Computed values

compound & symmetry & case & method & result \\
\hline
CaLaAlO4 & I4mm & - & DFT (PBE) & m$_e$* 0.69 m₀ \\
Pb$_2$SSe & R$\bar{3}$m, rhombohedral & +3% equibiaxial strain in (11$\bar{2}$0) & DFT (PBE) & E(ε) − E(0) 13.79 meV/atom; half-trace of the in-plane stress tensor (compression negative) 2.498 GPa \\